PBEsol run on O/Mo(110) (2×1), 0.5 ML in threefold hollow sites, band of the in-plane vibration of H bonded to three Mo (the lower in wavenumber of 2 such; one mode per cell) at the reacting site after the step H2S → SH* + H* (H2S dissociates at a bond to H), cell covering 1.1 square nanometres (remark: not checked against measurements; the product may have lower forms) finished: integrated IR absorption intensity per cell, polarised along the surface normal = 0.1 km/mol
PBEsol run on amorphous InGaZnO4 slab bearing 6.9 OH per square nanometer of surface, band of the Ga-O stretch of O bonded to Ga and Ti (mixed with the Ti-O stretch of OH bonded to Ga and Ti; Ti-Cl stretch of Cl bonded to Ti; one mode per cell) at the reacting site after the step O-H* + TiCl4 → O-TiCl3* + HCl, cell covering 1.2 square nanometres (remark: not checked against measurements; one small patch, and a learned potential made the glass; the product may have lower forms; rough, from few k-points) finished: in-plane IR intensity per cell (x + y) = 32 km/mol
r2SCAN+rVV10 run on amorphous SiO2 slab bearing 4.1 OH per square nanometer of surface, band of the O-H stretch of hydrogen-bonded OH bonded to Si (the 3rd highest in wavenumber of 3 such; one mode per cell) at the reacting site before the step O-H* + (O)2Hf(NEtMe)2* → (O)3Hf(NEtMe)* + HNEtMe (earlier: Hf(NEtMe)4 binds at O-H and loses NEtMe as HNEtMe, then the grafted group loses NEtMe as HNEtMe to another O-H), cell covering 1.5 square nanometres (remark: such values missed their lab check in r2SCAN+rVV10; one small patch, and a learned potential made the glass) finished: ν̃_harm = 3427 cm^-1, harmonic freq. (deuterated, H → D) = 2497 cm^-1
B2GP-PLYP-D3(BJ)//ωB97X-D3(BJ) run on the gas-phase dissociative ionization e⁻ + MnCp(CO)(NCMe) → MnCp(CO)⁺ + MeCN + 2 e⁻, NCMe: acetonitrile (remark: not checked against measurements; a ground state's spin is unsure; spin-contaminated) finished: thermochemical threshold E_th(0 K) = 6.45 eV
transition-state theory on RPBE with r2SCAN+rVV10's prefactor run on single tungsten adatom on Ta(110) whose surface layer is a quarter Zn (remark: not checked against measurements; the added element's arrangement is assumed) finished: adatom hop rate per path along the easy diffusion direction at 25 °C = 3.7e-10 s⁻¹, adatom hop rate per path along the easy diffusion direction at 100 °C = 9.7e-06 s⁻¹, adatom hop rate per path along the easy diffusion direction at 250 °C = 1.1 s⁻¹, adatom hop rate per path along the easy diffusion direction at 400 °C = 650 s⁻¹
rev-vdW-DF2 with HSE06 band edges run on wurtzite InN (space group P63mc), interstitial Ag, with the pure elements as reservoirs (remark: an unsure finite-size correction; a lower state may be missing; not checked against measurements) finished: E_form (E_F at midgap) = 2.72 eV, ground-state defect charge for E_F − E_V = E_g/2 = 1 e
r2SCAN with half a core hole run on amorphous phase of In-Ga-Zn-O with 1:2:1 cation stoichiometry, O atom (neighbours Ga at 1.87 Å (which has 4 O), Zn at 1.92 Å (4 O), Zn at 1.97 Å (4 O), Zn at 2.06 Å (4 O)), undefected host, quenched structure no. 7, broadening width 1 eV, energies corrected to reproduce the experimental peak in ZnO (remark: not checked against measurements; a learned potential made the glass) finished: cross section at the 1st of 2 maxima in the O K-edge NEXAFS spectrum = 1.38 Mb, cross section at the 2nd of 2 maxima in the O K-edge NEXAFS = 1.34 Mb
HSE06-D3(BJ)//r2SCAN+rVV10 run on clean (111) facet of Cu2O, etch step SOCl2(g) → Cl (on 1 Cu) + SOCl (on 3 Cu), with the surface's Cu-Cu and Cu-Cu formed, and Cu-Cu, Cu-Cu, Cu-Cu and Cu-Cu parted (SOCl2 breaking its S-Cl bond), computational cell spanning 1.24 nm² in the surface plane (remark: the surface is metastable, as it has a lower form) finished: theoretical initial thin-slab band gap including surface states = 2.05 eV, slab valence band maximum (VBM) including surface states, relative to vacuum, before reaction = -5.85 eV, vacuum-aligned LUMO level of the starting slab = -3.80 eV